Simulation summary

r2SCAN+SOC run on HfSiC₂ [Pmn2₁, orthorhombic] finished: D(E) averaged from about 0.2 eV below to about 0.2 eV above EF = 0.140 states/eV per atom
DD-r2SCANH run on YN [P63/mmc], +3% shear strain between [1-100] and [11-20] finished: theoretical band gap Eg = 1.95 eV [measured: unstrained YN (Fm-3m): band gap = 1.5 eV]
DFT-r2SCAN run on ZnPt₂In [Pmm2, orthorhombic], +1% biaxial strain in the (010) plane, other dimensions held finished: lowest optical-branch frequency at the BZ center (negative for an imaginary mode) = 45.87 cm^-1
DFT-HSE06 run on Zn₂Ge₂P₂SbAs [P1, triclinic], +2.4% biaxial strain in the (001) plane finished: volume per atom = 23.3 Å3/atom
DFT (LDA) run on NbMoCu₆ [P4/mmm, tetragonal], on the lattice of NbMoAl6 finished: D(E) averaged from about 0.2 eV below to about 0.2 eV above EF = 1.304 states/eV per atom, spin polarisation near the Fermi level = 10.33 %, highest spin magnetic moment among all atomic sites = 0.728 Bohr magnetons
DFT-HSE06 run on Mg₂AlGa₃O₈ [R3̄m, rhombohedral] finished: lowest optical-branch frequency at the BZ center (negative for an imaginary mode) = 139.7 cm^-1
MACE-MPA-0 (machine-learned potential) run on YbHgSn [P63mc], +2% biaxial strain in the (0001) plane finished: volume per atom = 26.5 Å3/atom
DFT-HSE06 run on K₂LuInO₄ [P2/m, monoclinic] finished: theoretical smallest direct gap = 4.198 eV